Within GFN1-xTB (tight binding), Pb5Se4Te [C2/m, monoclinic] is found to have a lowest zone-center optical phonon frequency (negative if imaginary) of -49.61 cm-1.
RbHI2 [I4/mcm, tetragonal] was studied in DFT-r2SCAN, where its lowest zone-center optical phonon frequency (negative if imaginary) equals 23.13 cm-1, its ε_∞ (isotropic average) equals 3.178, its long-wavelength index of refraction (isotropic average) equals 1.783 and its n_e − n_o equals -0.246.